Formula, Space group, Theory, Result
Ta₃NbN₄O₄, C2, r²SCAN, mean nearest-neighbour (NN) distance of tantalum for a coordination number of 5 1.999 Å; mean nearest-neighbour (NN) distance of niobium for a coordination number of 5 1.997 Å
magnesium tantalate (MgTa₂O₆), C2/m, r²SCAN, mean nearest-neighbour (NN) distance of tantalum for a coordination number of 5 1.965 Å
Ta₂Mo₄C₅, P1, r²SCAN, mean nearest-neighbour (NN) distance of tantalum for a coordination number of 5 2.171 Å
KNaTa₂S₆, Cm, GGA-PBEsol, mean nearest-neighbour (NN) distance of tantalum for a coordination number of 5 2.367 Å